DFT-r2SCAN run on GaRhO4 (P21/c) finished: states at the Fermi level = 0.11 per eV per atom
DFT-r2SCAN run on Pd8SnAs2 (P-1) finished: elastic constant (C44) = 48.3 GPa, elastic constant (C55) = 43.7 GPa, elastic constant (C66) = 45.2 GPa, elastic constant (C14) = -2.9 GPa, elastic constant (C15) = -11.0 GPa, elastic constant (C16) = -5.1 GPa
DFT-r2SCAN run on La3NbO7 (Cmcm) finished: hole mass (along b) = 1.1 m_e, hole mass (along a) = 3.7 m_e, hole mass (along c) = 5.5 m_e
DFT-r2SCAN run on Rh3S4 (Fd-3m) finished: electrons per atom (filled shells, Rh 4d) = 7.9, band centre from the Fermi level (filled shells, Rh 4d) = -2.98 eV, electrons per atom (filled shells, S 3p) = 4.3, band centre from the Fermi level (filled shells, S 3p) = -4.63 eV
r2SCAN+rVV10 shifted to the HSE06 gap run on C11H17CdCl2N3 (P-1) finished: refractive index at long wavelengths = 1.72, electronic permittivity = 2.97, refractive index at 589 nm = 1.76, birefringence at long wavelengths = 0.224, birefringence at 589 nm = 0.265, Abbe number = 25
DFT-HSE06 run on NaLaSiS4 (P21) finished: theoretical least direct gap = 3.80 eV, theoretical band gap with spin-orbit coupling = 3.72 eV
r2SCAN with spin–orbit coupling run on RbLaPo2 (R-3m) finished: valence spin splitting = 0.00 meV, valence spin splitting coefficient α = 0.00 eV Å, conduction spin splitting = 0.00 meV, conduction spin splitting coefficient α = 0.00 eV Å
r2SCAN shifted to the HSE06 gap run on Al2GeO4 (Ama2) finished: onset of direct absorption at 1 per μm = 5.43 eV, theoretical onset above band gap = 0.11 eV, onset of direct absorption at 10 per μm = 5.54 eV, direct absorption at 589 nm = 0.00 per μm, efficiency of an ideal solar cell 0.5 μm thick by direct absorption = 0.0 %
DFT-r2SCAN run on Hf2RhIr (Cmcm) finished: wavelength (dip in reflectance) = 410 nm, reflectance (dip in reflectance) = 40 %
DFT-r2SCAN run on Rb3Nd2YO6 (C2/m) (remark: 4f levels left out) finished: energy above hull = 5 meV/atom, density = 5.53 g/cm³
DFT-r2SCAN run on Ag6ZnIn (R-3) finished: absorption of a small sphere in water (400 to 700 nm) = 14 μm²/μm³, absorption of a small sphere in water (700 to 1350 nm) = 2.6 μm²/μm³
DFT-r2SCAN run on HfFeP (Pnma) finished: mean Bader basin volume (Hf) = 13.0 Å³, mean Bader basin volume (Fe) = 11.8 Å³, mean Bader basin volume (P) = 17.3 Å³
r2SCAN+U run on monoclinic CeNbO4 finished: field gradient Vzz (Nb) = -10.7 ×10²¹ V/m², field gradient's asymmetry (Nb) = 0.27, quadrupole coupling size (Nb) = 82.9 MHz, highest NQR line (Nb) = 13.7 MHz
DFT-r2SCAN run on Ca4Rh (I41/amd) finished: electrons outside the atoms per formula unit = 0.43
r2SCAN shifted to the HSE06 gap run on CaSbO2At (Cmcm) finished: onset of direct absorption at 1 per μm = 3.60 eV, theoretical onset above band gap = 0.55 eV, onset of direct absorption at 10 per μm = 3.75 eV, direct absorption at 589 nm = 0.00 per μm, efficiency of an ideal solar cell 0.5 μm thick by direct absorption = 0.7 %
DFT-r2SCAN run on Nb6FeRu (I4/mmm) finished: magnetic moment = 0.00 μB/atom
r2SCAN+U run on Na4FeIn3O8 (R-3m) finished: nearest neighbours (Fe–O) = 2.10 Å, nearest neighbours (In–O) = 2.18 Å, nearest neighbours (Na–O) = 2.40 Å
r2SCAN+U+rVV10 run on LiAgMnI4 (I-4) finished: theoretical least direct gap = 3.15 eV, theoretical band gap with spin-orbit coupling = 2.88 eV
DFT-r2SCAN run on Ba2LaPd4Sn3 (P-4m2) finished: mean Bader basin volume (Ba) = 27.3 Å³, mean Bader basin volume (La) = 23.4 Å³, mean Bader basin volume (Pd) = 25.4 Å³, mean Bader basin volume (Sn) = 26.3 Å³
DFT-r2SCAN run on Li3LaAs2 (P-3m1) finished: band centre from the valence band top (filled shells, As 4p) = -1.77 eV
DFT-r2SCAN run on Nb6AuIn (Pm-3) finished: electrons per atom (filled shells, In 5p) = 2.3, band centre from the Fermi level (filled shells, In 5p) = -2.83 eV
DFT-r2SCAN run on SrTiGe2O7 (C2) finished: field gradient Vzz (Sr) = -11.3 ×10²¹ V/m², field gradient's asymmetry (Sr) = 0.92, quadrupole coupling size (Sr) = 83.5 MHz, highest NQR line (Sr) = 12.9 MHz, field gradient Vzz (Ti) = -5.54 ×10²¹ V/m², field gradient's asymmetry (Ti) = 0.15
r2SCAN+U+rVV10 shifted to the HSE06 gap run on RbSrMnCl5 (C2/c) finished: refractive index at 589 nm (nearly perpendicular to the bc plane) = 1.61, refractive index at 589 nm (at 7° from c) = 1.63, refractive index at 589 nm (along b) = 1.63
r2SCAN+rVV10 run on Sr2LaTe3 (P-3m1) finished: interband ε2 (0.5 eV) = 0.26, interband ε2 (0.75 eV) = 11, interband ε2 (1 eV) = 5.2, interband ε2 (1.25 eV) = 1.8, interband ε2 (1.5 eV) = 2.8, interband ε2 (2 eV) = 1.1
DFT-r2SCAN run on CuAs2 (P21/c) finished: electron density of states mass = 0.60 m_e, effective density of conduction states at 300 K = 1.2e+19 per cm³, distance to the next conduction band = 0.00 eV, hole mass = 0.40 m_e, hole density of states mass = 1.7 m_e, effective density of valence states at 300 K = 5.5e+19 per cm³
r2SCAN+U+rVV10 run on Tl3In3CrCl8 (C2/m) finished: electrons per atom (filled shells, Tl 6s) = 1.9, band centre from the valence band top (filled shells, Tl 6s) = -4.49 eV, electrons per atom (filled shells, Tl 6p) = 0.8, electrons per atom (filled shells, In 5s) = 1.9, band centre from the valence band top (filled shells, In 5s) = -2.72 eV, electrons per atom (filled shells, In 5p) = 0.8
DFT-r2SCAN run on RhIrCuGe (F-43m) finished: volume = 13.2 Å³/atom
DFT-r2SCAN run on CaAl2As2O7 (R32) finished: field gradient Vzz (Ca) = -1.60 ×10²¹ V/m², field gradient's asymmetry (Ca) = 0.00, quadrupole coupling size (Ca) = 1.58 MHz, highest NQR line (Ca) = 0.338 MHz, field gradient Vzz (Al) = -1.45 ×10²¹ V/m², field gradient's asymmetry (Al) = 0.00
DFT-r2SCAN run on Sc6SiAs2S3 (C2/m) finished: electrons per atom (filled shells, As 4p) = 4.1, band centre from the Fermi level (filled shells, As 4p) = -3.33 eV, electrons per atom (filled shells, S 3p) = 4.8, band centre from the Fermi level (filled shells, S 3p) = -5.18 eV
DFT-r2SCAN run on VCoSb (F-43m) finished: states at the Fermi level per eV per atom of its element (V 3d) = 1.73, states at the Fermi level per eV per atom of its element (Co 3d) = 1.01, states at the Fermi level per eV per atom of its element (Sb 5s) = 0.012, states at the Fermi level per eV per atom of its element (Sb 5p) = 0.097
DFT-HSE06 run on CdBeO2 (I-42d) finished: theoretical least direct gap = 3.00 eV, theoretical band gap with spin-orbit coupling = 2.91 eV
DFT-r2SCAN run on V3WMo3 (P21/m) finished: interband ε2 (0.5 eV) = 99, interband ε2 (0.75 eV) = 54, interband ε2 (1 eV) = 41, interband ε2 (1.25 eV) = 38, interband ε2 (1.5 eV) = 33, interband ε2 (2 eV) = 27